Computed values

Calculations on Rb3AcBr6 (space group P21/c) with HSE06 yield a theoretical minimum direct band gap of 5.73 eV.
With r2SCAN, we obtain for InZnRbP$_{2}$ (space group C2/m, monoclinic) a ρ$_{calc}$ of 4.31 g/cc and a cohesive energy of 2.76 eV/atom.